First-principles data

- rhombohedral Ni5O8 in R-3m: r2SCAN+U bulk modulus 131 GPa